According to SevenNet-0 (machine-learned potential), SnC2O6 in C2 has a bulk modulus K of 82 GPa. At the PET-MAD-S 1.6 (machine-learned potential) level, CdS in P6<sub>3</sub>mc, No. 186 (cell parameters taken from CdSe) shows a bulk modulus K of 31 GPa. In the lab, unstrained CdS (wurtzite, P63mc) shows a bulk modulus of 62 GPa (298 K). At the PET-OMat-S (machine-learned potential) level, MoRuPt4Si6 in Pm shows a bulk modulus K of 184 GPa. According to PBEsol, TiSF<sub>2</sub> in P4/mmm, No. 123 (cell parameters taken from HfSF<sub>2</sub>) has a bulk modulus K of 43 GPa. At the PBE level, In<sub>5</sub>P<sub>2</sub>As<sub>3</sub> in Imm2, No. 44 shows a bulk modulus K of 52 GPa. According to PET-MAD-S 1.6 (machine-learned potential), Al<sub>6</sub>TiTa in P-6m2, No. 187 has a bulk modulus K of 107 GPa. At the PET-MAD-S 1.6 (machine-learned potential) level, SnSi2 in Cm shows a bulk modulus K of 66 GPa. According to MACE-MPA-0 (machine-learned potential), Ru<sub>4</sub>CSi<sub>3</sub> in R3, No. 146 has a bulk modulus K of 158 GPa. According to PET-MAD-S 1.6 (machine-learned potential), SiGe<sub>5</sub> in P2<sub>1</sub>, No. 4 has a bulk modulus K of 60 GPa. According to PET-OMAD-S (machine-learned potential), Al<sub>3</sub>ScN<sub>4</sub> in Pm-3m, No. 221 has a bulk modulus K of 248 GPa. At the PBE level, Ga<sub>2</sub>InScO<sub>6</sub> in R3, No. 146 shows a bulk modulus K of 176 GPa. At the MACE-MPA-0 (machine-learned potential) level, GaIn<sub>2</sub>ScO<sub>6</sub> in R3, No. 146 shows a bulk modulus K of 161 GPa. According to SevenNet-0 (machine-learned potential), Li2NbOsO6 in R3 has a bulk modulus K of 115 GPa. According to SevenNet-0 (machine-learned potential), Rh2NiCu2Al5 in C2/m has a bulk modulus K of 133 GPa. According to WC, GaInN<sub>2</sub> in P-4m2, No. 115 has a bulk modulus K of 149 GPa. At the SevenNet-l3i5+D3(BJ) (machine-learned potential) level, ZrTiS4 in P-3m1 shows a bulk modulus K of 42 GPa. At the PBE level, Ge<sub>3</sub>Si in P-6m2, No. 187 shows a bulk modulus K of 67 GPa. At the PET-OMat-S (machine-learned potential) level, Zr<sub>5</sub>HfN<sub>6</sub> in Pmmm, No. 47 shows a bulk modulus K of 239 GPa. At the PBEsol level, B<sub>2</sub>PN in P-4m2, No. 115 shows a bulk modulus K of 232 GPa. According to PBE, SnGe<sub>2</sub>S<sub>3</sub> in P3m1, No. 156 has a bulk modulus K of 37 GPa. According to PBEsol, Rb in Im-3m, No. 229 has a bulk modulus K of 3 GPa. Measurements on it find a bulk modulus of 2.6 GPa (cubic, 298 K). According to PBEsol, ScBN2 in P4/mmm has a bulk modulus K of 219 GPa. At the r2SCAN level, GeSiO<sub>3</sub> in Pm-3m, No. 221 shows a bulk modulus K of 246 GPa. According to MACE-MPA-0 (machine-learned potential), HgBaO<sub>2</sub> in R-3m, No. 166 has a bulk modulus K of 51 GPa.